DFT results

m-zirconium(IV) oxide, oxygen–zirconium divacancy (V_O–V_Zr), charge -3, spin 1/2, on the O site with 3 Zr at a mean 2.09 Å, about C1 symmetry, nucleus: Zr with 7 O at 2.06 to 2.28 Å, 3.39 Å from the atom with the most spin
functional: DFT-HSE06
remark: hardly checked against measurements for such a metal; much of the isotropic part may be the PAW potential's error; the isotropic part is numerically unsure by about 3 MHz; the orbital term is left out, and may be large; the isotropic part lacks core polarization
⁹¹Zr Fermi contact term A_iso: -10.2 MHz

amorphous SiO2 with 4.1×10¹⁴ OH/cm², reaction O-[C4H12NSi]* + MoF6 → O-MoF5* + [C4H12NSi]F at a full inhibitor layer of bis(dimethylamino)dimethylsilane (bound by SiMe2(NMe2)2 + H* → SiC4H12N* + C2H7N; 2.1 per nm²), less one molecule per cell,, at a gas pressure of 10 Pa, in a 1.45 nm² simulation cell
functional: transition-state theory on rev-vdW-DF2//r2SCAN+rVV10
remark: not checked against measurements; its electronic state is in doubt; one patch of a glass that a learned potential made; the reference layer relaxed to a lower form; the slab has a lower form; with estimated vibrations
log₁₀ of the net reaction rate per surface site (s⁻¹) at 250 °C, side reactions ignored: -16.1
log₁₀ of the net reaction rate per surface site (s⁻¹) at 400 °C, side reactions ignored: -12.4
log₁₀ of the net reaction rate per surface site (s⁻¹) at 550 °C, side reactions ignored: -10.0

CuAu-I ordered InGaAs2, C-C pair (C_As–C_As), In and Ga in alternate (001) planes (the real alloy is mostly random), charge +2, atom: C with 1 C at 1.26 Å and 1 Ga at 2.03 Å, part of the defect
functional: r2SCAN ΔSCF
remark: such values missed their lab check; one k-point can split like atoms by about 0.3 eV
C 1s BE shift referenced to the carbon-on-arsenic defect with charge -1: 1.64 eV
initial-state C 1s binding-energy shift with respect to the C_As defect with charge -1: 1.04 eV
core-hole screening contribution to the C 1s binding-energy shift with respect to substitutional C_As with charge -1: 0.60 eV

Si(001) 2×1 surface without co-adsorbates, reaction SiH2Cl* → SiH2* + Cl* (decomposition of an adsorbed fragment; the group's Cl moves to a surface Si atom that is two bonds from its site, and its Si atom bonds to a surface Si atom that is bonded to its site) at neighbouring atoms of two dimers in one row (Si-SiH2Cl and Si-Cl), 2.36 nm² slab cell
functional: RPBE//r2SCAN+rVV10
remark: not checked against measurements; its electronic state is in doubt
energy of the products relative to the reactants: -0.56 eV